{"formula": "Sc4RuCo", "sg": "I422", "xc": "PBEsol", "calculated E_gap [eV]": 0.00}